Computed values

Ca4ZnSn2 (space group R-3m), Si(Sn) defect, substitution level 1/8
functional: r²SCAN
unit-cell parameter a: 5.304 Å
c lattice constant: 25.93 Å
average bond length at the dopant site (8 nearest neighbors): 3.152 Å
relative change in volume per atom: -1.730 %

SnB2O3F2 (space group P31m), Al substituting for Sn, 1 in 8
functional: r²SCAN+rVV10
unit-cell parameter a: 4.482 Å
c lattice constant: 4.674 Å
average bond length at the dopant site (3 nearest neighbors): 1.893 Å
relative change in volume per atom: -0.576 %

ScPd5As (space group P4/mmm), Al(As) defect, substitution level 1/4
functional: r²SCAN
unit-cell parameter a: 3.995 Å
c lattice constant: 6.996 Å
average bond length at the dopant site (8 nearest neighbors): 2.506 Å
relative change in volume per atom: -0.412 %

CaY3 (space group P-6m2), Sr(Y) defect (next to 12 Y), substitution level 1/27
functional: r²SCAN
unit-cell parameter a: 3.701 Å
c lattice constant: 12.04 Å
average bond length at the dopant site (12 nearest neighbors): 3.715 Å
relative change in volume per atom: 0.853 %

In (space group I4/mmm)
functional: r²SCAN
unit-cell parameter a: 3.214 Å
c lattice constant: 5.082 Å
D_calc: 7.263 g/cm3
average distance from each atom to its closest neighbor: 3.214 Å
average nearest-neighbor distance around In (CN = 12): 3.344 Å
experimental value: a = 3.25, c = 4.95 Å (tetragonal, 298 K), density = 7.289 g/cm³ (293 K)

MgZnSi2P4 (space group I-4), Au substituting for Zn, 1 in 5
functional: r²SCAN
unit-cell parameter a: 5.560 Å
c lattice constant: 10.33 Å
average bond length at the dopant site (4 nearest neighbors): 2.449 Å
relative change in volume per atom: 0.282 %

B8 AlP, Li(Al) defect, substitution level 1/18
functional: r²SCAN
unit-cell parameter a: 3.596 Å
c lattice constant: 5.691 Å
average bond length at the dopant site (6 nearest neighbors): 2.582 Å
relative change in volume per atom: 0.037 %

Sn3Sb2Se6 (space group P-31m)
functional: GGA-PBEsol
unit-cell parameter a: 6.976 Å
c lattice constant: 7.286 Å
D_calc: 5.806 g/cm3
average distance from each atom to its closest neighbor: 2.907 Å
shortest interatomic distance: 2.883 Å

rhombohedral BiAlO3, Ga(Bi) defect, substitution level 1/8
functional: r²SCAN
unit-cell parameter a: 5.325 Å
c lattice constant: 13.25 Å
average bond length at the dopant site (6 nearest neighbors): 2.114 Å
relative change in volume per atom: -2.168 %

Sc4Ag2LiMg (space group Amm2)
functional: r²SCAN
unit-cell parameter a: 4.878 Å
b lattice parameter: 6.869 Å
c lattice constant: 9.951 Å
D_calc: 4.251 g/cm3
average distance from each atom to its closest neighbor: 2.938 Å
average nearest-neighbor distance around Li (CN = 6): 3.013 Å

PtCu5 (space group Cm), Co(Cu) defect (site 5 of 5), substitution level 1/30
functional: r²SCAN
unit-cell parameter a: 9.445 Å
b lattice parameter: 2.697 Å
c lattice constant: 6.027 Å
average bond length at the dopant site (12 nearest neighbors): 2.608 Å
relative change in volume per atom: 0.086 %

YScAl2N4 (space group R3m), Sr(Y) defect, substitution level 1/4
functional: r²SCAN
unit-cell parameter a: 3.112 Å
c lattice constant: 30.66 Å
average bond length at the dopant site (6 nearest neighbors): 2.432 Å
relative change in volume per atom: 1.065 %

Sc2FeSiGe (space group C2/m)
functional: r²SCAN
unit-cell parameter a: 9.886 Å
b lattice parameter: 3.976 Å
c lattice constant: 9.511 Å
D_calc: 4.978 g/cm3
average distance from each atom to its closest neighbor: 2.480 Å
β (conventional cell): 118.4 °

Ca2Ga2O5 (space group Ima2), H(O) defect (6-fold site), substitution level 1/20
functional: r²SCAN
unit-cell parameter a: 14.69 Å
b lattice parameter: 5.595 Å
c lattice constant: 5.347 Å
average bond length at the dopant site (2 nearest neighbors): 1.955 Å
relative change in volume per atom: 1.089 %

GeCu2O4 (space group Fddd), vanadium dopant on a Cu site, substitution level 1/8
functional: r²SCAN
unit-cell parameter a: 7.992 Å
b lattice parameter: 7.981 Å
c lattice constant: 9.264 Å
average bond length at the dopant site (4 nearest neighbors): 1.976 Å
relative change in volume per atom: -2.679 %

LaFe2Si, (11-20)-cut slab, with a thickness of about 8 Å, orientation given in the ordered crystal's own axes
functional: GGA-PBEsol
unit-cell parameter a: 5.529 Å
b lattice parameter: 7.005 Å
average distance from each atom to its closest neighbor: 2.413 Å
vertical height h between the lowest and highest atoms: 6.404 Å

Zr3AlN (space group Cmcm), Sc(Zr) defect (15-fold site), substitution level 1/18
functional: r²SCAN
unit-cell parameter a: 3.369 Å
b lattice parameter: 11.54 Å
c lattice constant: 8.990 Å
average bond length at the dopant site (2 nearest neighbors): 2.248 Å
relative change in volume per atom: -0.044 %

γ-Nb4N3 (space group I4/mmm), Co(Nb) defect (4-fold site), doped with 12.5% cobalt
functional: r²SCAN
unit-cell parameter a: 4.363 Å
c lattice constant: 8.538 Å
average bond length at the dopant site (4 nearest neighbors): 2.118 Å
relative change in volume per atom: -2.394 %

24R-SiC, O(C) defect (site 3 of 8), doped with 3.12% oxygen
functional: r²SCAN
unit-cell parameter a: 3.083 Å
c lattice constant: 60.51 Å
average bond length at the dopant site (4 nearest neighbors): 2.151 Å
relative change in volume per atom: 0.449 %

MgCd2Sn3O6 (space group P1), N substituting for O (next to 2 Cd and 2 Sn), 1 in 12
functional: r²SCAN+D3(BJ)
unit-cell parameter a: 5.505 Å
b lattice parameter: 5.457 Å
c lattice constant: 7.921 Å
average bond length at the dopant site (4 nearest neighbors): 2.175 Å
relative change in volume per atom: 0.018 %

Y5Ge3 (space group P63/mcm)
functional: r²SCAN
unit-cell parameter a: 8.497 Å
c lattice constant: 6.442 Å
experimental value: a = 8.47, c = 6.35 Å (hexagonal)

TiMnCo4 (space group F-43m)
functional: r²SCAN
remark: doubtful
unit-cell parameter a: 6.644 Å

Ta3Sn (space group P4/mmm)
functional: r²SCAN
unit-cell parameter a: 4.442 Å
c lattice constant: 3.757 Å

Zr3TiO8 (space group Fmm2), Bi substituting for Zr (4-fold site), 1 in 6
functional: r²SCAN
unit-cell parameter a: 7.327 Å
b lattice parameter: 7.072 Å
c lattice constant: 10.58 Å
average bond length at the dopant site (4 nearest neighbors): 2.180 Å
relative change in volume per atom: 2.936 %

Pt2Cu3Al4 (space group P2/m), Co substituting for Cu (next to 5 Al, 2 Cu and 3 Pt), 1 in 12
functional: r²SCAN
unit-cell parameter a: 5.057 Å
b lattice parameter: 4.058 Å
c lattice constant: 6.813 Å
average bond length at the dopant site (10 nearest neighbors): 2.573 Å
relative change in volume per atom: -0.573 %

CsCl-type CoSi (space group Pm-3m), Au substituting for Co, 6.25% Au
functional: r²SCAN
unit-cell parameter a: 2.794 Å
average bond length at the dopant site (8 nearest neighbors): 2.529 Å
relative change in volume per atom: 3.395 %

Ti4Sn2CP (space group P-3m1), N(C) defect, substitution level 1/4
functional: r²SCAN
unit-cell parameter a: 3.278 Å
c lattice constant: 14.02 Å
average bond length at the dopant site (6 nearest neighbors): 2.165 Å
relative change in volume per atom: -0.429 %

Ba2BiNbO6 (space group R3)
functional: r²SCAN
unit-cell parameter a: 5.989 Å
c lattice constant: 16.50 Å

CsBeBr3 (space group R3m)
functional: GGA-PBEsol
unit-cell parameter a: 7.416 Å
c lattice constant: 10.74 Å

FeAsO4 (space group C2)
functional: GGA-PBEsol
unit-cell parameter a: 7.460 Å
b lattice parameter: 7.855 Å
c lattice constant: 5.276 Å

MgZn2S2Se (space group P3m1), Te substituting for S (site 4 of 4), 1 in 16
functional: r²SCAN
unit-cell parameter a: 3.955 Å
c lattice constant: 19.50 Å
average bond length at the dopant site (4 nearest neighbors): 2.576 Å
relative change in volume per atom: 1.680 %

CuGa4Al (space group I4/mcm), In(Al) defect, substitution level 1/4
functional: r²SCAN
unit-cell parameter a: 6.315 Å
c lattice constant: 10.15 Å
average bond length at the dopant site (10 nearest neighbors): 2.831 Å
relative change in volume per atom: 2.816 %